First-principles data

- low-density amorphous structure of InGaZnO4 at 4.75 grams per cubic centimetre, O atom (bonded to 1 Ga and 3 Zn at 1.85 to 2.18 Å), melt-quench model no. 3, without defects: r2SCAN (remark: such values missed their lab check; a learned potential made the glass) C_Q(¹⁷O) -3.18 MHz, quadrupolar asymmetry parameter η_Q 0.81